Computed values

| compound | space group | system | experiment | functional | result |
|---|---|---|---|---|---|
| orthorhombic TaMo₃S₈ | Imm2, #44 | -2.25% (010) biaxial strain | - | r2SCAN+D3(BJ) | computed E_gap 0.00 eV |
| HfTiO4 | C2/m | +1.5% uniaxial strain along [010] | - | DFT (PBEsol) | longest Ti–neighbour distance in the first coordination sphere 2.169 Å; strain averaged over the two transverse directions -0.443 % |
| SrLa3As3S | P-6m2 | - | - | HSE06 hybrid DFT | computed E_gap 1.11 eV |
| wurtzite ZnS | P6₃mc, #186 | - | band gap 3.91 eV (2H, 2 K, gap at Gamma) | PBE+SOC | computed direct band gap 2.284 eV |